DFT results

At the r2SCAN with HSE06 band edges level, a Ru interstitial defect (Ru_i) in tungsten trioxide [P2_1/c, #14] (remark: further charges may be stable) shows an emission width at 300 K (hole capture at charge +3) of 0.60 eV. At the r2SCAN with HSE06 band edges level, Mg vacancy in La2MgPtO6 [P21/c] (remark: further charges may be stable) shows an emission width at 300 K (electron capture at charge -1) of 0.53 eV.